- Ca-Ag-Y compound Ca₂AgY (P4mm, No. 99): DFT-PBEsol density of states within about 0.2 eV of the Fermi energy 1.108 states/eV per atom, Fermi-surface average of vF 2.469 10⁵ m/s, modulus of rigidity (Hill average) 17.72 GPa, aggregate Young's modulus Y (VRH) 44.73 GPa, C11 58.29 GPa, C12 17.70 GPa
- cesium strontium phosphide CsSrP (R3̄m, No. 166): PET-OMat-S (machine-learned potential) wavenumber of the lowest-lying optical phonon at the Brillouin zone centre (negative if imaginary) -50.88 1/cm
- La-Co-Al compound LaCo₂Al (R3̄m, No. 166): HSE12s wavenumber of the lowest-lying optical phonon at the Brillouin zone centre (negative if imaginary) -91.97 1/cm
- Hf2N2Se (P63/mmc): rev-vdW-DF2 average volume per atom 14.8 A^3/atom